Simulation summary

LAK + Landauer transport predicts that Ti impurity at the hcp Ru (10-11)[1-210] symmetric tilt GB (Ru-site substitution, solute areal density 7.6 nm⁻²) (remark: the same calculation in r2SCAN missed its lab check on pure metals' clean boundaries; may not be converged) has a specific resistance added to the clean boundary's of 0.469 fΩ m², a specific resistance of 0.757 fΩ m², a mean electron reflection probability of 55.2 % and a Landauer conductance per area of 0.7294 ×10¹⁵ S/m².

r²SCAN + Landauer transport gives Ag-decorated Σ11 (332)[1-10] STGB of FCC Cu (Cu-site substitution, solute areal density 3.34 nm⁻²) (remark: this method missed its lab check on pure metals' clean boundaries; may not be converged) a specific resistance added to the clean boundary's of 0.014 fΩ m², a specific resistance of 0.196 fΩ m², a mean electron reflection probability of 18.0 % and a Landauer conductance per area of 0.9200 ×10¹⁵ S/m².

PBEsol + Landauer transport predicts that Cu-decorated Σ11 (113)[1-10] STGB of FCC Rh (Rh-site substitution, solute areal density 1.19 nm⁻²) (remark: the same calculation in r2SCAN missed its lab check on pure metals' clean boundaries; may not be converged) has a specific resistance added to the clean boundary's of 0.037 fΩ m², a specific resistance of 0.238 fΩ m², a mean electron reflection probability of 35.9 % and a Landauer conductance per area of 1.506 ×10¹⁵ S/m².

PBEsol + Landauer transport gives the Cl-decorated Σ7(321)/[-111] STGB in fcc-Ir (Ir-site substitution, solute areal density 3.62 nm⁻²) (remark: the same calculation in r2SCAN missed its lab check on pure metals' clean boundaries; the solute changed the boundary's structure; may not be converged) a specific resistance added to the clean boundary's of 0.004 fΩ m², a specific resistance of 0.728 fΩ m², a mean electron reflection probability of 59.5 % and a Landauer conductance per area of 0.8176 ×10¹⁵ S/m².

PBEsol + Landauer transport gives the [1-10]-axis Σ11 (113) symmetric tilt CSL boundary with aluminum solute atoms in body-centred cubic molybdenum (Mo-site substitution, solute areal density 3.04 nm⁻²) (remark: the same calculation in r2SCAN missed its lab check on pure metals' clean boundaries; may not be converged) a specific resistance added to the clean boundary's of 0.22 fΩ m², a specific resistance of 1.04 fΩ m², a mean electron reflection probability of 56.6 % and a Landauer conductance per area of 0.5459 ×10¹⁵ S/m².

PBEsol + Landauer transport gives Cu_Al substitution at the Σ3 (111)[1-10] STGB in CsCl-type NiAl (number of solute atoms per unit GB area = 1.76 nm⁻²) (remark: the same calculation in r2SCAN missed its lab check on pure metals' clean boundaries; the solute hardly binds there; the solute's site lies off the boundary plane; may not be converged) a specific resistance added to the clean boundary's of 0.096 fΩ m², a specific resistance of 0.775 fΩ m², a mean electron reflection probability of 45.7 % and a Landauer conductance per area of 0.5892 ×10¹⁵ S/m².

LAK + Landauer transport gives Si substituting for Cu at the (211) twin boundary in θ-CuAl2 (1.36 solute atoms per nm²) (remark: the same calculation in r2SCAN missed its lab check on pure metals' clean boundaries; may include another fault beside the boundary; may not be converged) a specific resistance added to the clean boundary's of 0.044 fΩ m², a specific resistance of 0.992 fΩ m², a mean electron reflection probability of 48.0 % and a Landauer conductance per area of 0.4842 ×10¹⁵ S/m².

r²SCAN + Landauer transport gives (110)-twinned MnP-type NiSi with Si replaced by Al at the twin boundary (number of solute atoms per unit GB area = 1.47 nm⁻²) (remark: this method missed its lab check on pure metals' clean boundaries; may not be converged) a specific resistance added to the clean boundary's of 0.010 fΩ m², a specific resistance of 1.18 fΩ m², a mean electron reflection probability of 41.7 % and a Landauer conductance per area of 0.3528 ×10¹⁵ S/m².

LAK + Landauer transport predicts that Cu substituting for Ru at the Σ3 (111)[1-10] symmetric tilt grain boundary in CsCl-type RuAl (1.62 solute atoms per nm²) (remark: the same calculation in r2SCAN missed its lab check on pure metals' clean boundaries; the solute hardly binds there; the solute's site lies off the boundary plane; the functionals differ widely on the added resistance; may not be converged) has a specific resistance added to the clean boundary's of 0.36 fΩ m², a specific resistance of 1.88 fΩ m², a mean electron reflection probability of 72.3 % and a Landauer conductance per area of 0.3837 ×10¹⁵ S/m².

LAK + Landauer transport gives Ag replacing Ti at the (011) twin boundary of C54-type TiSi2 (solute loading 3.53 atoms nm⁻², a the shortest axis, c the longest) (remark: the same calculation in r2SCAN missed its lab check on pure metals' clean boundaries; may not be converged) a specific resistance added to the clean boundary's of 2.9 fΩ m², a specific resistance of 3.71 fΩ m², a mean electron reflection probability of 69.5 % and a Landauer conductance per area of 0.1875 ×10¹⁵ S/m².

PBEsol + Landauer transport predicts that Ti at the Σ5 (310)[001] symmetric tilt grain boundary in fcc Al (substituting for Al, 3.96 solute atoms per nm²) (remark: the same calculation in r2SCAN missed its lab check on pure metals' clean boundaries; the solute hardly binds there; the solute's site lies off the boundary plane; the solute changed the boundary's structure; may not be converged) has a specific resistance added to the clean boundary's of 0.446 fΩ m², a specific resistance of 0.764 fΩ m², a mean electron reflection probability of 53.7 % and a Landauer conductance per area of 0.7030 ×10¹⁵ S/m².

PBEsol + Landauer transport predicts that Ru substituting for Sc at the Σ5 (310)[001] symmetric tilt grain boundary in L12 Al3Sc (0.95 solute atoms per nm²) (remark: the same calculation in r2SCAN missed its lab check on pure metals' clean boundaries; may not be converged) has a specific resistance added to the clean boundary's of 0.29 fΩ m², a specific resistance of 2.05 fΩ m², a mean electron reflection probability of 54.4 % and a Landauer conductance per area of 0.2652 ×10¹⁵ S/m².

LAK + Landauer transport gives interstitial C at the asymmetric 61.9° grain boundary (1 -5 5)/(-7 -1 1) (Σ17) in fluorite CoSi2 (site ranked 97 of 107 from the most stable by a learned potential, 0.99 solute atoms per nm²) (remark: the same calculation in r2SCAN missed its lab check on pure metals' clean boundaries; may not be converged) a specific resistance added to the clean boundary's of 0.23 fΩ m², a specific resistance of 3.32 fΩ m², a mean electron reflection probability (incident from the (1 -5 5) grain) of 72.6 %, a mean electron reflection probability (incident from the (-7 -1 1) grain) of 72.2 % and a Landauer conductance per area of 0.2182 ×10¹⁵ S/m².